DFT results

| formula | symmetry | case | theory | remark | result |
|---|---|---|---|---|---|
| c-BAs | - | C atom occupying a B lattice site, best-case growth conditions for incorporation, μ_C = 0 eV and μ_B = -0.24 eV with the elemental standard states as zero | r2SCAN with HSE06 band edges | the defect may not keep this charge in a larger cell; not checked against measurements | formation energy E_f of the defect with charge -1 for a Fermi level at the top of the valence band 5.51 eV |
| α-Si3N4 | - | Ca atom occupying a Si lattice site, Wyckoff position 6c, coordinated by 4 N at an average distance of 1.74 Å, most favourable growth conditions, Δμ_Ca = -2.39 eV and Δμ_Si = -1.6 eV relative to the elemental phases | r2SCAN with HSE06 band edges | not converged with the cell's size; not checked against measurements | formation energy E_f of the defect with charge -2 for a Fermi level at the top of the valence band 10.30 eV |
| hexagonal La2O3 | - | Cu interstitial, under the most favourable growth conditions for the dopant, Δμ_Cu = 0 eV relative to the elemental phase | r2SCAN with HSE06 band edges | a lower state may be missing; not checked against measurements | formation energy E_f of the defect with charge +3 for a Fermi level at the top of the valence band -2.41 eV; formation energy E_f of the defect with charge +2 for a Fermi level at the top of the valence band -1.29 eV; formation energy E_f of the defect with charge +1 for a Fermi level at the top of the valence band 0.10 eV; formation energy E_f of the defect with charge 0 for a Fermi level at the top of the valence band 4.24 eV; formation energy E_f of the defect with charge -1 for a Fermi level at the top of the valence band 8.10 eV; defect formation energy at mid-gap 2.75 eV |
| ZrHfO4 | P-1 | F atom occupying an O lattice site, ordered alloy, Wyckoff position 2i with 1 Hf, 2 Zr and 1 O neighbors at an average distance of 2.20 Å, most favorable growth conditions for this defect, Δμ_F = -4.97 eV, Δμ_O = -5.42 eV | r2SCAN with HSE06 band edges + a polaron self-interaction correction | not checked against measurements | formation energy E_f of the defect with charge 0 for a Fermi level at the top of the valence band 0.70 eV |
| Al3YN4 | Cm | Ru atom occupying an Al lattice site, chemically ordered alloy, host site 2a with 4-fold N coordination, d_avg = 1.95 Å, in the growth limit that most favors the defect, μ_Ru = 0 eV and μ_Al = -2.23 eV vs. the elements | r2SCAN with HSE06 band edges | the host itself is unstable; the chemical potentials are unsure; not checked against measurements | formation energy E_f of the defect with charge +2 for a Fermi level at the top of the valence band 0.02 eV; formation energy E_f of the defect with charge +1 for a Fermi level at the top of the valence band 1.03 eV; formation energy E_f of the defect with charge 0 for a Fermi level at the top of the valence band 3.05 eV; formation energy E_f of the defect with charge -1 for a Fermi level at the top of the valence band 5.74 eV; formation energy E_f of the defect with charge -2 for a Fermi level at the top of the valence band 9.23 eV; formation energy E_f of the defect with charge -3 for a Fermi level at the top of the valence band 13.14 eV |
| Ge | - | substitutional Cu impurity, best-case growth conditions for incorporation, μ_Cu = 0 eV and μ_Ge = 0 eV with the elemental standard states as zero | r2SCAN with HSE06 band edges | an unsure finite-size correction; not checked against measurements | formation energy E_f of the defect with charge -1 for a Fermi level at the top of the valence band 1.96 eV; formation energy E_f of the defect with charge -2 for a Fermi level at the top of the valence band 2.23 eV; formation energy E_f of the defect with charge -3 for a Fermi level at the top of the valence band 2.98 eV; defect formation energy at mid-gap 1.47 eV |
| alpha-SnO | P4/nmm | Li on Sn's site, in the growth that favours it most, with chemical potentials relative to the elements of -1.95 eV for Li and 0 eV for Sn | r2SCAN+rVV10 with HSE06 band edges | an unsure finite-size correction; not checked against measurements | formation energy E_f of the defect with charge -1 for a Fermi level at the top of the valence band 0.62 eV; defect formation energy at mid-gap 0.48 eV |
| cadmoselite (CdSe) | - | Ta atom occupying a Cd lattice site, best-case growth conditions for incorporation, μ_Ta = -0.11 eV and μ_Cd = -0.07 eV with the elemental standard states as zero | r2SCAN+rVV10 with HSE06 band edges | an unsure finite-size correction; not checked against measurements | formation energy E_f of the defect with charge +3 for a Fermi level at the top of the valence band -0.92 eV |
| ordered inverse spinel SnZn2O4 | P4122 | Pb atom occupying a Sn lattice site, best-case growth conditions for incorporation, μ_Pb = -1.48 eV and μ_Sn = -3.41 eV with the elemental standard states as zero | r2SCAN with HSE06 band edges | not checked against measurements | formation energy E_f of the defect with charge 0 for a Fermi level at the top of the valence band 0.90 eV; formation energy E_f of the defect with charge -2 for a Fermi level at the top of the valence band 8.06 eV; defect formation energy at mid-gap 0.90 eV |
| GeSi3 | P-4m2 | In atom occupying a Si lattice site, ordered alloy, Wyckoff position 2g with 2 Si and 2 Ge neighbors at an average distance of 2.38 Å, most favorable growth conditions for this defect, Δμ_In = 0 eV, Δμ_Si = 0 eV | r2SCAN with HSE06 band edges | not checked against measurements | formation energy E_f of the defect with charge 0 for a Fermi level at the top of the valence band 1.51 eV; formation energy E_f of the defect with charge -1 for a Fermi level at the top of the valence band 1.56 eV; defect formation energy at mid-gap 1.10 eV |
| tungstenite (WS2) | P63/mmc | F interstitial, under the most favourable growth conditions for the dopant, Δμ_F = -2.94 eV relative to the elemental phase | r2SCAN+rVV10 with HSE06 band edges + a hydrogenic model with r2SCAN's band mass | a lower state may be missing; not checked against measurements | formation energy E_f of the defect with charge 0 for a Fermi level at the top of the valence band 2.60 eV |
| 2H-WSe2 | - | Sn atom occupying a Se lattice site, best-case growth conditions for incorporation, μ_Sn = -0.04 eV and μ_Se = -0.92 eV with the elemental standard states as zero | r2SCAN+rVV10 with HSE06 band edges | not checked against measurements | formation energy E_f of the defect with charge +1 for a Fermi level at the top of the valence band 2.32 eV; formation energy E_f of the defect with charge 0 for a Fermi level at the top of the valence band 2.43 eV; formation energy E_f of the defect with charge -1 for a Fermi level at the top of the valence band 3.08 eV; formation energy E_f of the defect with charge -2 for a Fermi level at the top of the valence band 4.16 eV; defect formation energy at mid-gap 2.33 eV |
| B-Ta2O5 | - | Ir atom occupying a Ta lattice site, atoms exchanged with reservoirs of the pure elements | HSE06 | a hybrid suits this metal reservoir poorly; not checked against measurements | formation energy E_f of the defect with charge 0 for a Fermi level at the top of the valence band 9.01 eV; formation energy E_f of the defect with charge -1 for a Fermi level at the top of the valence band 11.25 eV; formation energy E_f of the defect with charge -2 for a Fermi level at the top of the valence band 13.98 eV |
| FeSi-type RuSi | P213 | C interstitial, under the most favourable growth conditions for the dopant, Δμ_C = 0 eV relative to the elemental phase | r2SCAN with HSE06 band edges | an unsure finite-size correction; a lower state may be missing; not checked against measurements | formation energy E_f of the defect with charge +2 for a Fermi level at the top of the valence band 3.56 eV; formation energy E_f of the defect with charge 0 for a Fermi level at the top of the valence band 4.20 eV; defect formation energy at mid-gap 4.20 eV |
| GaP | - | As interstitial, under the most favourable growth conditions for the dopant, Δμ_As = 0 eV relative to the elemental phase | r2SCAN with HSE06 band edges | a lower state may be missing; not checked against measurements | formation energy E_f of the defect with charge 0 for a Fermi level at the top of the valence band 4.34 eV; formation energy E_f of the defect with charge -1 for a Fermi level at the top of the valence band 5.69 eV; formation energy E_f of the defect with charge -2 for a Fermi level at the top of the valence band 8.47 eV; formation energy E_f of the defect with charge -3 for a Fermi level at the top of the valence band 10.18 eV; defect formation energy at mid-gap 4.34 eV |
| tetragonal rutile SnO2 | - | Ru interstitial, under the most favourable growth conditions for the dopant, Δμ_Ru = 0 eV relative to the elemental phase | r2SCAN with HSE06 band edges | a lower state may be missing; the defect may not keep this charge in a larger cell; an unsure finite-size correction; not checked against measurements | formation energy E_f of the defect with charge +5 for a Fermi level at the top of the valence band -3.60 eV |
| rutile MgF2 | P42/mnm | N atom occupying a F lattice site, atoms exchanged with reservoirs of the pure elements | HSE06 | not checked against measurements | formation energy E_f of the defect with charge -1 for a Fermi level at the top of the valence band 14.84 eV; formation energy E_f of the defect with charge -2 for a Fermi level at the top of the valence band 23.14 eV |
| ZnSe | - | Ta interstitial, under the most favourable growth conditions for the dopant, Δμ_Ta = -0.06 eV relative to the elemental phase | r2SCAN with HSE06 band edges | a lower state may be missing; an unsure finite-size correction; not checked against measurements | formation energy E_f of the defect with charge +5 for a Fermi level at the top of the valence band 0.96 eV; formation energy E_f of the defect with charge +4 for a Fermi level at the top of the valence band 0.93 eV; formation energy E_f of the defect with charge +3 for a Fermi level at the top of the valence band 0.84 eV |
| rhombohedral TiBaO3 | - | K interstitial, under the most favourable growth conditions for the dopant, Δμ_K = 0 eV relative to the elemental phase | r2SCAN with HSE06 band edges | a lower state may be missing; not checked against measurements | formation energy E_f of the defect with charge +1 for a Fermi level at the top of the valence band 3.08 eV; defect formation energy at mid-gap 5.05 eV |
| anatase TiO2 | - | Rh atom occupying a Ti lattice site, atoms exchanged with reservoirs of the pure elements | HSE06 | a hybrid suits this metal reservoir poorly; not checked against measurements | formation energy E_f of the defect with charge -1 for a Fermi level at the top of the valence band 10.41 eV |
| Ge4Se3S | P-1 | C atom occupying a Ge lattice site, ordered alloy, 2i site, 3 Se neighbors at 2.55 Å on average, most favorable growth conditions for the defect, Δμ_C = 0 eV, Δμ_Ge = 0 eV relative to the elements | r2SCAN+rVV10 with HSE06 band edges | not checked against measurements | formation energy E_f of the defect with charge +2 for a Fermi level at the top of the valence band 3.41 eV; formation energy E_f of the defect with charge +1 for a Fermi level at the top of the valence band 3.54 eV; formation energy E_f of the defect with charge 0 for a Fermi level at the top of the valence band 4.08 eV; defect formation energy at mid-gap 4.08 eV |
| In3AlAs4 | P-43m | Co on Al's site, an ordered alloy, in the growth that favours it most, with chemical potentials relative to the elements of -0.22 eV for Co and -0.85 eV for Al | r2SCAN+rVV10 with HSE06 band edges | not converged with the cell's size; not checked against measurements | formation energy E_f of the defect with charge 0 for a Fermi level at the top of the valence band 1.82 eV |
| HfO2 | Pca21 | As interstitial, atoms exchanged with reservoirs of the pure elements | HSE06 | a lower state may be missing; not checked against measurements | formation energy E_f of the defect with charge +1 for a Fermi level at the top of the valence band 4.11 eV; formation energy E_f of the defect with charge -1 for a Fermi level at the top of the valence band 11.56 eV |
| B4C | Cm | Cl atom occupying a C lattice site, 2a site, 4-fold coordinated by B, average neighbour distance 1.56 Å, at the chemical potentials giving the lowest formation energy, μ_Cl = -1.49 eV and μ_C = -0.55 eV referenced to the elements | r2SCAN with HSE06 band edges | not converged with the cell's size; an unsure finite-size correction; not checked against measurements | formation energy E_f of the defect with charge +3 for a Fermi level at the top of the valence band 3.76 eV |
| Al7BN8 | Cm | Na on B's site, an ordered alloy, in the growth that favours it most, with chemical potentials relative to the elements of -0.03 eV for Na and -1.72 eV for B | r2SCAN with HSE06 band edges + a polaron self-interaction correction | the host itself is unstable; the chemical potentials are unsure; not converged with the cell's size; not checked against measurements | formation energy E_f of the defect with charge -1 for a Fermi level at the top of the valence band 3.21 eV |
| h-BN | P63/mmc | vanadium (V, which isn't a vacancy) on B's site, in the growth that favours it most, with chemical potentials relative to the elements of -0.96 eV for V and -0.9 eV for B | r2SCAN+rVV10 with HSE06 band edges | not converged with the cell's size; not checked against measurements | formation energy E_f of the defect with charge +1 for a Fermi level at the top of the valence band 1.82 eV; formation energy E_f of the defect with charge 0 for a Fermi level at the top of the valence band 4.05 eV; formation energy E_f of the defect with charge -1 for a Fermi level at the top of the valence band 8.54 eV; formation energy E_f of the defect with charge -2 for a Fermi level at the top of the valence band 14.14 eV; defect formation energy at mid-gap 4.05 eV |
| MgO | - | As atom occupying an O lattice site, best-case growth conditions for incorporation, μ_As = -0.06 eV and μ_O = -4.67 eV with the elemental standard states as zero | r2SCAN with HSE06 band edges | not checked against measurements | formation energy E_f of the defect with charge +2 for a Fermi level at the top of the valence band 2.56 eV; formation energy E_f of the defect with charge +1 for a Fermi level at the top of the valence band 4.27 eV; formation energy E_f of the defect with charge 0 for a Fermi level at the top of the valence band 6.85 eV; formation energy E_f of the defect with charge -1 for a Fermi level at the top of the valence band 10.37 eV; defect formation energy at mid-gap 6.85 eV |
| C | Fd-3m | Co interstitial, under the most favourable growth conditions for the dopant, Δμ_Co = 0 eV relative to the elemental phase | r2SCAN with HSE06 band edges | a lower state may be missing; an unsure finite-size correction; not checked against measurements | formation energy E_f of the defect with charge +2 for a Fermi level at the top of the valence band 13.27 eV |
| α-quartz SiO2 | - | Bi atom occupying a Si lattice site, best-case growth conditions for incorporation, μ_Bi = -1.9 eV and μ_Si = -6.86 eV with the elemental standard states as zero | r2SCAN with HSE06 band edges | not converged with the cell's size; not checked against measurements | formation energy E_f of the defect with charge +1 for a Fermi level at the top of the valence band 1.29 eV; formation energy E_f of the defect with charge -1 for a Fermi level at the top of the valence band 6.59 eV; formation energy E_f of the defect with charge -2 for a Fermi level at the top of the valence band 14.45 eV; defect formation energy at mid-gap 2.69 eV |
| ferroelectric LiTaO3 | R3c | Sn on Li's site, in the growth that favours it most, with chemical potentials relative to the elements of 0 eV for Sn and -2.39 eV for Li | r2SCAN with HSE06 band edges | not checked against measurements | formation energy E_f of the defect with charge +3 for a Fermi level at the top of the valence band -9.45 eV; formation energy E_f of the defect with charge +2 for a Fermi level at the top of the valence band -4.98 eV; formation energy E_f of the defect with charge +1 for a Fermi level at the top of the valence band -1.33 eV; defect formation energy at mid-gap -1.29 eV |
| Al7InN8 | Cm | Cl atom occupying a N lattice site, chemically ordered alloy, host site 2a with 4-fold Al coordination, d_avg = 1.94 Å, μ_Cl = -1.95 eV and μ_N = -0.2 eV vs. the elements | r2SCAN with HSE06 band edges | a lower state may be missing; not converged with the cell's size; not checked against measurements | formation energy E_f of the defect with charge +2 for a Fermi level at the top of the valence band -1.11 eV; defect formation energy at mid-gap 3.42 eV |
| wurtzite BeO | P63mc | interstitial Cl, in the growth that favours it most, with chemical potentials relative to the elements of -1.2 eV for Cl | r2SCAN with HSE06 band edges | a lower state may be missing; the guest may have taken a host atom's site; not checked against measurements | formation energy E_f of the defect with charge +1 for a Fermi level at the top of the valence band 6.25 eV; formation energy E_f of the defect with charge -1 for a Fermi level at the top of the valence band 15.94 eV; defect formation energy at mid-gap 11.04 eV |